Computed values

| crystal | space group | system | theory | result |
|---|---|---|---|---|
| RuGaF6 | No. 148 | - | HSE06 hybrid DFT | maximum absolute local magnetic moment on Ru (atomic-sphere integration) 0.67 μ_B |
| LaP3O9 | No. 20 | - | r2SCAN meta-GGA | elastic constant C44 11.0 GPa; elastic constant C55 17.1 GPa; elastic constant C66 24.8 GPa |
| Ti3MnCu2Se8 | No. 166 | - | r2SCAN meta-GGA | average QTAIM charge of Cu 0.49 e; average QTAIM charge of Mn 1.18 e; average QTAIM charge of Ti 1.70 e; average QTAIM charge of Se -0.91 e |
| Sn2Zn3Ru2 | No. 62 | 99Ru Mössbauer resonance | r2SCAN meta-GGA | average Mössbauer isomer shift (IS) referenced to ruthenium metal -0.61 mm/s |